First-principles data

Compound, Space group, System, Theory, Remark, Result
monoclinic As2Se3, P21/c, "K on As's site, on the 4e site with 3 Se neighbours at a mean 2.42 Å", hybrid DFT (HSE06), a further charge may be stable, maximum stable charge state 0.00 e; lowest stable charge state -2 e
Aurivillius-phase SrBi₂Ta₂O₉, Cmc2₁, Pdᵢ center, DD-RSH-CAM, a further charge may be stable; a lower state may be missing; this method missed its lab check, maximum stable charge state 4 e; lowest stable charge state 0.00 e
Al₇BN₈, Cm, "Mnᵢ center, ordered alloy", DD-RSH-CAM, a lower state may be missing; a further charge may be stable; this method missed its lab check, maximum stable charge state 3 e
Ta3N5, Cmcm, "Ba on Ta's site, on the 4c site with 6 N neighbours at a mean 2.08 Å", DD-RSH-CAM, a further charge may be stable, maximum stable charge state 1 e; lowest stable charge state -3 e